DFT results

According to HSEsol, C₄H₄TlI₃N₂ (P1̄) (remark: doubtful) has an electron band mass of 1.91 mₑ.
At the MS-B86bl level, HfZrSnO₆ (hafnium zirconium tin oxide) (I4mm) shows an electron band mass of 0.32 mₑ.
According to DFT-LDA, a sheet of Ge2Bi2S5 has an electron band mass of 0.15 mₑ.
At the TPSS level, MgHgZnTe3 (Imm2) (+3.6% shear strain between [010] and [001]) shows an electron band mass of 0.08 mₑ.
At the r²SCAN level, O₆Sb₂Zn (C2/m) shows an electron band mass of 0.25 mₑ.
According to GGA-PBEsol, Al₃In₂N₅ (aluminum indium nitride) (Immm) (remark: doubtful) has an electron band mass of 0.31 mₑ.
At the r2SCAN+D3(BJ) level, C2HCl5 (P21/c) shows an electron band mass of 2.55 mₑ.
According to GGA-PBEsol, RbLiMoO₄ (rubidium lithium molybdenum oxide) (P31c) (remark: doubtful) has an electron band mass of 4.47 mₑ.
At the r²SCAN level, BaGeLi₂O₄ (I4̄2m) shows an electron band mass of 0.48 mₑ.
At the GGA-PBEsol level, wurtzite-derived N₃PZn₂ (uniaxial strain ε = +1.2% along [100]) shows an electron band mass of 0.32 mₑ.
At the HSE06+D3(BJ) level, C₄H₁₀N₂O₄ (Pccn) (+2% isotropic strain within the (010) plane) shows an electron band mass of 2.74 mₑ.
According to DFT-LDA, CsRbWO₄ (cesium rubidium tungsten oxide) (I4̄) (in the CsRbOsO₄ lattice) has an electron band mass of 0.62 mₑ.
According to r2SCAN-L, CaAl₂As₂ (calcium aluminum arsenide) (R3̄m) has an electron band mass of 0.36 mₑ.
At the HSE level, Rb₂AgCuTe₂ (rubidium silver copper telluride) (P6̄m2) (in the K₂AgCuTe₂ lattice) shows an electron band mass of 0.14 mₑ.
According to r²SCAN, Sr₂Se₃ (strontium selenide) (P1̄) has an electron band mass of 0.33 mₑ.
According to r²SCAN, Al₆MoO₁₂ (aluminum molybdenum oxide) (R3̄) (remark: doubtful) has an electron band mass of 6.66 mₑ.